Calculated properties

Q: What does transition-state theory on HSE06-D3(BJ)//r²SCAN+rVV10 give for the reaction O-H* + Ru(PhEt)(Et-chd) → O-Ru(PhEt)(Et-chd·H)* (Ru(PhEt)(Et-chd) = (1-ethyl-1,4-cyclohexadiene)(ethylbenzene)ruthenium) at a full inhibitor layer of bis(dimethylamino)dimethylsilane (bound by SiMe2(NMe2)2 + H* → SiC4H12N* + C2H7N; 2.1 per nm²), less one molecule per cell, on non-crystalline SiO2 with 4.1 surface OH groups per square nanometer (1.45 nm² cell, gas at 10 Pa) (remark: not checked against measurements; a spectator ligand has slipped on or left its metal; one patch of a glass that a learned potential made; the product can fall back, so it assumes a further step that takes 1 s; the reference layer relaxed to a lower form; the slab has a lower form; with estimated vibrations)?
A: The log10 of the net turnover frequency in s⁻¹ at 150 °C, neglecting competing reactions is -18.3, the log10 of the net turnover frequency in s⁻¹ at 250 °C, neglecting competing reactions is -18.0 and the log10 of the net turnover frequency in s⁻¹ at 350 °C, neglecting competing reactions is -17.7.

Task: estimate the transition-state theory on ωB97M-V//r²SCAN+rVV10 result for the reaction N-H* + Ru(tmm)(CO)3 → N-Ru(CO)3(tmm·H)* (Ru(tmm)(CO)3 = tricarbonyl(trimethylenemethane)ruthenium) at a full inhibitor layer of HCOOH (bound by HCOOH + NH2* → CHO2* + NH3; 4.3 per nm²), less one molecule per cell, on amorphous Si3N4 with 4.3 NH2 and 4.3 NH per nm² (1.16 nm² cell, gas at 10 Pa) (remark: not checked against measurements; from a constrained structure, not a true saddle; its edge-sharing tetrahedra may be unusually reactive; one patch of a glass that a learned potential made; the product can fall back, so it assumes a further step that takes 1 s; the slab has a lower form; the true top may be higher; with estimated vibrations).
Answer: log10 of the net turnover frequency in s⁻¹ at 150 °C, neglecting competing reactions -11.9, log10 of the net turnover frequency in s⁻¹ at 250 °C, neglecting competing reactions -12.1 and log10 of the net turnover frequency in s⁻¹ at 350 °C, neglecting competing reactions -12.4

Q: What does transition-state theory on ωB97M-V//r²SCAN+rVV10 give for the reaction O-H* + Hf(NMe2)4 → O-Hf(NMe2)3* + HNMe2 (Hf(NMe2)4 = tetrakis(dimethylamido)hafnium) at a full inhibitor layer of butylphosphonic acid (bound by BuPO3H2 + OH* → PC4H10O3* + H2O; 3.3 per nm²) on amorphous HfO2 with 6.7 OH per nm² (1.19 nm² cell, gas at 10 Pa) (remark: not checked against measurements; from a constrained structure, not a true saddle; one patch of a glass that a learned potential made; with estimated vibrations)?
A: The log10 of the net turnover frequency in s⁻¹ at 150 °C, neglecting competing reactions is -20.0, the log10 of the net turnover frequency in s⁻¹ at 250 °C, neglecting competing reactions is -17.6 and the log10 of the net turnover frequency in s⁻¹ at 350 °C, neglecting competing reactions is -15.9.

Task: estimate the transition-state theory on optB88-vdW//r²SCAN+rVV10 result for the reaction HfCl4 → HfCl3* + Cl* at a full inhibitor layer of CF3COOH (bound by CF3COOH → C2O2F3* + ½ H2; 6.3 per nm²) on bare ruthenium(0001) (1.57 nm² cell, gas at 10 Pa) (remark: not checked against measurements; the inhibitors move aside, over an unknown barrier; with estimated vibrations).
Answer: log10 of the net turnover frequency in s⁻¹ at 150 °C, neglecting competing reactions -25.4, log10 of the net turnover frequency in s⁻¹ at 250 °C, neglecting competing reactions -20.7 and log10 of the net turnover frequency in s⁻¹ at 350 °C, neglecting competing reactions -17.4

Task: estimate the transition-state theory on optB88-vdW//r²SCAN+rVV10 result for the reaction [C5H4N]* + HfI4 → I* + [C5H4N]HfI3* at a full inhibitor layer of pyridine (bound by pyridine → C5H4N* + ½ H2; 4.7 per nm²), less one molecule per cell, on bare tungsten(110) (1.48 nm² cell, gas at 10 Pa) (remark: not checked against measurements; from a constrained structure, not a true saddle; the top may be a constrained point on the way into the layer; with estimated vibrations).
Answer: log10 of the net turnover frequency in s⁻¹ at 150 °C, neglecting competing reactions -4.6, log10 of the net turnover frequency in s⁻¹ at 250 °C, neglecting competing reactions -5.9 and log10 of the net turnover frequency in s⁻¹ at 350 °C, neglecting competing reactions -7.3

Task: estimate the transition-state theory on r²SCAN+rVV10 result for the reaction [C2H5O]* + MoF6 → F* + [C2H5O]MoF5 at a full inhibitor layer of ethanol (bound by EtOH + OH* → C2H5O* + H2O; 5.4 per nm²), less one molecule per cell, on non-crystalline Al2O3 with 7.2 surface OH groups per square nanometer (1.11 nm² cell, gas at 10 Pa) (remark: not checked against measurements; from a constrained structure, not a true saddle; one patch of a glass that a learned potential made; the slab has a lower form; with estimated vibrations).
Answer: log10 of the net turnover frequency in s⁻¹ at 250 °C, neglecting competing reactions 3.2, log10 of the net turnover frequency in s⁻¹ at 400 °C, neglecting competing reactions 2.2 and log10 of the net turnover frequency in s⁻¹ at 550 °C, neglecting competing reactions 1.6

Q: What does transition-state theory on optB88-vdW//r²SCAN+rVV10 give for the reaction AlMe3 → AlMe2* + Me* (AlMe3 = trimethylaluminium) at a full inhibitor layer of butanethiol (bound by BuSH → C4H9S* + ½ H2; 6.1 per nm²), less one molecule per cell, on bare copper(111) (1.48 nm² cell, gas at 10 Pa) (remark: not checked against measurements; from a constrained structure, not a true saddle; the product can fall back, so it assumes a further step that takes 1 s; the top may be a constrained point on the way into the layer; with estimated vibrations)?
A: The log10 of the net turnover frequency in s⁻¹ at 150 °C, neglecting competing reactions is -13.0, the log10 of the net turnover frequency in s⁻¹ at 250 °C, neglecting competing reactions is -12.9 and the log10 of the net turnover frequency in s⁻¹ at 350 °C, neglecting competing reactions is -12.8.